Simulation summary

Calculations on ScSbF6 (space group C2/m) with r2SCAN yield a ΔHf of -3.3 eV/atom.
Calculations on B3P2Sb (space group Imm2) (uniaxial strain ∥ [100]: +2.4%) with PBEsol yield a strain energy per atom of 7.016 meV per atom and an axial stress under uniaxial loading (tensile positive) of 6.906 GPa.
Calculations on RuPbTeO6 (space group P312) (under 5 GPa) with r2SCAN yield a lowest Γ-point phonon frequency excluding acoustic modes (imaginary reported as negative) of 90.09 cm-1.
With r2SCAN, we obtain for PbMg3Se2Te2 (space group Amm2) (remark: without LO-TO splitting) a highest phonon wavenumber at q = 0 (without LO–TO splitting) of 282 cm-1.